Calculations on an isolated [111] wire in vacuum, 0.99 nm in diameter, of Cu (space group Fm3̄m, No. 225) (42 atoms per repeat) with RPBE on rescaled r²SCAN geometries (remark: this method missed its lab check on elements' work functions) yield an electron work function of 4.11 eV.